DFT results

Li₂PoO₃ (space group Cmme, no. 67) / r²SCAN+rVV10 / hole eff. mass (a direction) 0.88 m0 / mh* (∥ c) 4.1 m0 / hole effective mass along the b axis 8.1 m0
Ca₂Au₇Ge (space group P-4m2, no. 115) / DFT (r2SCAN) / unsigned quadrupole coupling constant (QCC) of Ge 26.9 MHz / frequency of the uppermost Ge NQR line 4.48 MHz
TlCuAsSe3 (space group P21/m) / r²SCAN+rVV10 / electric field gradient Vzz at As -2.32 ×10²¹ V/m² / arsenic electric field gradient (EFG) asymmetry parameter 0.06 / unsigned quadrupole coupling constant (QCC) of As 17.5 MHz / frequency of the uppermost As NQR line 8.73 MHz
KHgCoCl₅ (space group C2/c, no. 15) / r²SCAN+U+rVV10 / average atomic basin volume of potassium from Bader analysis 21.4 Å³ / average atomic basin volume of mercury from Bader analysis 20.3 Å³ / average atomic basin volume of cobalt from Bader analysis 13.0 Å³ / average atomic basin volume of chlorine from Bader analysis 31.8 Å³
Sn₂Sb₂Te₄S (space group P-3m1, no. 164) / r²SCAN+rVV10 / basal-plane hole effective mass 0.085 m0 / mh* (∥ c) 0.19 m0
CrMn6P4 (space group P-6m2) / DFT (r2SCAN) / calculated band-gap energy 0.00 eV
MgAl₂Ge₂ (space group P-3m1, no. 164) / DFT (r2SCAN) / volume-normalized absorption cross section of a small nanosphere in water (400–700 nm) 3.1 μm²/μm³ / volume-normalized absorption cross section of a small nanosphere in water (700–1350 nm) 0.31 μm²/μm³
CmHO (space group F-43m) / r²SCAN shifted to the HSE06 gap / photon energy at which the direct absorption coefficient reaches 10 μm⁻¹ 4.05 eV / α at 589 nm (direct transitions only) 0.00 per μm / ideal solar cell efficiency η (thickness L = 0.5 μm, direct absorption) 0.0 %